Calculated properties

DFT-HSE06 gives a (1 1 0)-oriented surface of monoclinic Nb4VC5 (C2/m, #12) (8.8 Å thick film) a computed bandgap energy of 0.00 eV.

DFT-r2SCAN predicts that a (0 1 0)-oriented surface of monoclinic NbVC (C2/m, #12) (4.5 Å thick film) has a computed bandgap energy of 0.00 eV.

In the lab, bulk RhAsS (phase not stated) shows a band gap of 1.2 eV. DFT-HSE06 predicts that a (0 0 1)-oriented surface of cubic RhAsS (P2_13, #198) (5.8 Å thick film) has a computed bandgap energy of 0.95 eV.

SG4 gives orthorhombic Nb4BC (Fdd2, #43) a computed bandgap energy of 0.00 eV.

vdW-DF-cx gives Ta3NbMo2 (P4/mmm) a computed bandgap energy of 0.00 eV.

DFT-HSE06 gives the (100) surface of Au4GaSnSb2 (I4/mmm) (14.0 Å film) a computed bandgap energy of 0.00 eV.

BEEF-vdW gives the (100) surface of LaTaGe (P4/nmm) (10.1 Å film) a computed bandgap energy of 0.00 eV.

MGGAC predicts that orthorhombic AgPd7Al (Imm2, #44) has a computed bandgap energy of 0.00 eV.